Computed values

(001)-oriented polar orthorhombic HfO2 film (space group Pca2_1) between two short-circuited NiSi2(110) electrodes, 8 cation planes thick, fluorite-type NiSi2 strained to fit the film, abrupt single-domain model, polarization counted from cubic fluorite, polarized from bottom to top, with one O moved from the film's outermost layer into the electrode at the top interface, one per 79 Å², neutral cell, planes counted from the interface that the polarization points away from; r2SCAN+rVV10 (remark: not checked against measurements); DOS at the Fermi level in cation layer 1 0.045 per eV per cation; DOS at the Fermi level in cation layer 2 0.0010 per eV per cation; DOS at the Fermi level in cation layer 3 9.6e-05 per eV per cation; DOS at the Fermi level in cation layer 4 9.2e-06 per eV per cation; DOS at the Fermi level in cation layer 5 3.7e-05 per eV per cation; DOS at the Fermi level in cation layer 6 0.00046 per eV per cation
otherwise H-terminated Si0.25Ge0.75(001)-(2×1), band of the wag of H bonded to B and Si (mixed with the motion of the slab's own bonds; twist of BH2 bonded to two Si; one mode per cell) at the reacting site after the step B2H6(g) → BH3* + BH3(g) (at the two atoms of one dimer (bare Si and bare Si)), 2.5 nm² cell; rev-vdW-DF2 (remark: not checked against measurements; the product may have lower forms); infrared intensity per cell for polarization perpendicular to the surface 0.0 km/mol
adsorbed SiH2CH3 on dmap-precovered (1.9 nm⁻²) Ni/Si-terminated NiSi(111), 1.54 nm² cell, dmap: 1-dimethylamino-2-propoxide; rev-vdW-DF2 (remark: this method missed its lab check on clean surfaces; the layer has a lower arrangement that the search missed); formation energy taking CH4(g), SiH4(g) and H2(g) as reference states -0.64 eV
the aqueous conversion of [Sn(NH2OH)2(H2O)2]²⁺ (distorted seesaw, singlet, ligand bound by 2 O on N, protonated at amine N ×2) to [Sn(NH2OH)2(H2O)3]²⁺ (square pyramidal, singlet, ligand bound by 2 O on N, protonated at amine N ×2), balanced by liquid water; ligand, in any protonation state: hydroxylamine; LC-ωPBE-D3(BJ)/SMD//B3LYP-D4 with no outer waters (remark: not checked against measurements); standard ΔG at 25 °C 7.3 kJ mol⁻¹
a-InGaO (In:Ga = 1:5), Ga atom (bonded to 4 O; 3.57 Å from the defect) at an O vacancy (charge +2; the missing O was bonded to 3 Ga; nearest metals Ga at 1.6 Å, Ga at 2.4 Å, Ga at 3.1 Å, In at 3.3 Å and Ga at 3.6 Å); r2SCAN meta-GGA (remark: such values missed their lab check; a learned potential made the glass; includes a lasting rearrangement of the glass); ⁷¹Ga C_Q -27.0 MHz; electric-field-gradient (EFG) asymmetry η 0.50
amorphous Al2O3 with 7.2 OH per nm², N atom (in C8H25N4Zr; bonded to H, 2 C and Zr) of reacted Zr(NMe2)4 (turned into C8H25N4Zr (with H from the slab, on O)), coverage 0.45 per nm²; r2SCAN+rVV10 (remark: one small patch, and a learned potential made the glass; the surface is metastable, as it has a lower form; other products may be lower); nitrogen–hydrogen bond length 1.02 Å; smallest bond length d(N–C) 1.46 Å; longest N-C bond distance 1.47 Å; nitrogen–zirconium bond length 2.58 Å; vertical position with respect to the top non-H surface atom prior to adsorption 0.5 Å
the aqueous oxidation of the Ge-Si bond of GeH3-SiH3 (a cluster model of SiGe) by peracetic acid with HF, 3 further explicit waters, etchant at 1 mol/L, its parts already together, one-step oxidation; PBE0-D3(BJ)/SMD//B3LYP-D4 (remark: this method missed its lab check); relative Gibbs energy of the pre-reactive complex (25 °C, separated reactants as zero) 25.7 kJ mol⁻¹; TS free energy vs. isolated reactants (Ge-O and Si-O made, Ge-Si and O-O broken, with H transfer) at 25 °C 104.1 kJ mol⁻¹; Gibbs free energy of the product complex relative to the separated reactants at 25 °C -396.5 kJ mol⁻¹
ferroelectric orthorhombic hafnium oxide, Ti_{Hf}–Y_{Hf}, charge 0, spin 1/2, about C1 symmetry, nucleus: Y with 7 O at 2.14 to 2.55 Å, part of the defect, 4.67 Å from the atom with the most spin; DD-PBE0 on HSE06 geometries (remark: hardly checked against measurements for such a metal; a lower, rearranged state exists; the electron may be partly the host's own; the isotropic part lacks core polarization); isotropic HFCC of ⁸⁹Y -1.53 MHz; A_dip(⁸⁹Y) (A∥ = A_iso + 2A_dip) -1.06 MHz
Al(CH3)2Cl* dissociation to Al(CH3)2* and Cl* on the Al/Sc-terminated Al3Sc(111) surface at a preadsorbed I coverage of 5.2 nm⁻², 1.16 nm² cell; optB88-vdW//rev-vdW-DF2 (remark: the same calculation in rev-vdW-DF2 missed its lab check on clean surfaces' barriers; the layer rearranges into a higher form than its reference, and a lower one may exist; the saddle has no imaginary mode on a rigid slab); activation energy (Ea) relative to the adsorbed reactant state 0.40 eV
the reaction SiI3* → SiI2* + I* on Si/Ti-terminated C54-TiSi2(131) (axes a < b < c); harmonic transition-state theory on RPBE//rev-vdW-DF2; log₁₀ of the forward rate constant kf (s⁻¹) at 200 °C 12.0; log₁₀ of the forward rate constant kf (s⁻¹) at 300 °C 12.1; log₁₀ of the forward rate constant kf (s⁻¹) at 400 °C 12.1; base-10 logarithm of the per-site reverse rate constant in s⁻¹ at 300 °C and unit coverages 7.7
inward migration of S at the PtSi(011) surface with Si termination, axes b < a < c, 1.3 S atoms/nm², from its most stable site up to 2.37 Å deep to that 2.37 to 4.73 Å deep; RPBE on rescaled rev-vdW-DF2 geometries (remark: not checked against measurements; a host atom moved far off its site; metastable, as a structure with a displaced host atom lies lower; the saddle leads to a state with a displaced host atom; not the effective barrier, as the route passes a lower minimum that would trap the atom); transition-state energy relative to the initial state, excluding zero-point energy 0.81 eV
B_Si + H near the Si4O5N2/Si(001) interface, 1.1 Å into the Si from interface 1; HISS (remark: one site in one model; one charge is only metastable; includes a wider rearrangement of the stack; the same calculation in HSE06 missed its lab check); trap energy ET − EV for the +2/+1 transition, referenced to the Si valence band 1.84 eV; trap energy ET − EV for the +1/0 transition, referenced to the Si valence band -2.14 eV